DFT results

With RPBE on r2SCAN geometries, we obtain for zinc diffusion via vacancies in VN in P-6m2, #187 (on N's site, paired with a vacancy of N, rich limits set by the pure elements or spontaneous vacancies, ignoring other compounds) (remark: the same calculation in r2SCAN missed its lab check; an upper bound; a structure wasn't relaxed in its final electronic state; diffusion in real samples may be far faster) an activation energy of diffusion with equilibrium vacancies, V-rich of 3.29 eV and an activation energy of diffusion with equilibrium vacancies, N-rich of 5.23 eV.

With GGA-PBEsol, we obtain for a single W adatom on the Ta_0.75Ge_0.25 top layer of Ta(110) (remark: not checked against measurements; the adatom is metastable, as it's lower once it enters or rearranges the surface; it may sink or react before it hops; probably depends on the cell's size; the clean slab's structure differs between functionals; the added element's arrangement is assumed) a lowest hopping diffusion barrier of 1.663 eV.

Calculations on a surface F atom (bonded to Hf; 0.5 Å below the adsorbate-free surface's top heavy atom) beside intact adsorbed SiH3(NiPr2) on surface-fluorinated (-111)-oriented monoclinic HfO2 (fluorine areal density 18.3 nm⁻²) (coverage 0.76 per nm²) with r2SCAN on r2SCAN+rVV10 geometries (remark: the surface is metastable, as it has a lower form; a bond of the surface opens) yield a ground-state partial charge on F from Bader analysis of -0.69 e and a QTAIM charge of F in the presence of the core hole, including the hole's charge of 0.04 e.

With r2SCAN-D4//ωB97X-D3(BJ), we obtain for the exchange reaction MoCl5(g) + Al(N(CH3)2)3(g) → Mo(N(CH3)2)Cl4(g) + Al(N(CH3)2)2Cl(g) (remark: not checked against measurements) an enthalpy of TS 2 of 2 at 298 K relative to the separated reactants, doublet surface of -132.4 kJ mol⁻¹.